DFT results

monoclinic HfO2, Li-Sn pair (Li_i–Sn_Hf), charge 0, spin 1/2, about C1 symmetry, nucleus: O with 3 Hf at 2.15 to 2.23 Å and 1 Sn at 2.17 Å, 2.17 Å from the atom with the most spin; DD-PBE0 on HSE06 geometries (remark: this charge is never the stable one); isotropic ¹⁷O hyperfine coupling a: -58.2 MHz; axial ¹⁷O hyperfine coupling b (A∥ = a + 2b): -10.5 MHz; quadrupole coupling eQVzz/h of ¹⁷O: -1.31 MHz; net spin on the atom (in its Voronoi cell): 0.073 electrons